Simulation summary

With r2SCAN, we obtain for Ti3Zr6Au2N8(0001) surface (P63/mmc) (slab: large) a F adsorption energy (r2SCAN) of 0.07 eV.

Calculations on NaYMnWO6 (P-1) with r2SCAN yield a highest magnetic moment on any atom of 4.09 μ_B, a volume magnetization μ0M of 0.00 T and an energetic preference for ferromagnetism over the lowest-lying alternative ordering of -22 meV per magnetic atom.

With r²SCAN+rVV10, we obtain for MgBaSbCl (R-3m) a B0 of 38 GPa.

With PBEsol, we obtain for AlRe3WTa7Ti4(210) surface (Fm-3m) a surface energy σ of 2.72 J m-2.

With PBEsol, we obtain for RhMg2Cs2Sb3O12 (P-4) a B0 of 68 GPa.

With r2SCAN, we obtain for Al2Sr3N4(001) surface (Pnna) a surface energy σ of 0.95 J m-2.

Calculations on Ru2TiSi (Fm-3m) with r²SCANh yield a volume of 13.1 Å³ per atom.

Calculations on the (01-11) surface of Mg3Ga2Te4O18 (P321) with r2SCAN (remark: may be polar) yield a surface energy σ of 1.25 J m-2.